{"compound": "aqueous [Fe(C2O4)2(H2O)2]²⁻", "system": "octahedral, quintet, ligand bound by 4 carboxyl O; ligand, in any protonation state: oxalate", "method": "ωB97M-V/SMD//B3LYP-D4 with no outer waters", "lowest Wiberg bond order from Fe to the ligand's carboxyl O": 0.16, "highest Wiberg bond order from Fe to the ligand's carboxyl O": 0.20, "Wiberg bond order from Fe to water": 0.13}